formula  space group  case  theory  remark  result
ScZr4Zn  No. 65  -  DFT (r2SCAN)  -  theoretical band-gap energy 0.0 eV
CaZn2O3  No. 186  -  rigid-ion Morse (force field)  without LO-TO splitting  highest-frequency Γ mode without LO–TO splitting 706 cm-1
Hf2PdAu  No. 225  -  HSE12s  -  lowest optical-branch frequency at the BZ center (negative for an imaginary mode) -34.97 cm-1
AlSbSe3  No. 12  -  HSE06+D3(BJ)  -  theoretical lowest direct band-gap energy E_dir 1.782 eV; reciprocal of the direction-averaged inverse hole effective mass 0.815 m_e
magnetite (Fe3O4)  Fd-3m  at 5 GPa  AM05  -  electronic DOS in a window of about ±0.4 eV centered on the Fermi energy 1.172 states/eV per atom; spin polarization near the Fermi level -21.41 %
Cd2LaZn3  No. 191  with the lattice vectors of Mg2LaZn3  DFT-PBEsol  -  300 K lattice-scattering resistivity in the basal plane 120.7 micro-ohm cm; phonon contribution to the c-axis resistivity at 300 K 62.58 micro-ohm cm; dimensionless electron–phonon coupling λ_el-ph 1.663; electron mean free path λ (300 K) 2.383 nm
Ti2RuZn  No. 123  -  DFT-PBEsol  -  ΔH_f -0.5 eV per atom
Li3Sb  Fm-3m  -  DFT (r2SCAN)  without LO-TO splitting  highest-frequency Γ mode without LO–TO splitting 337 cm-1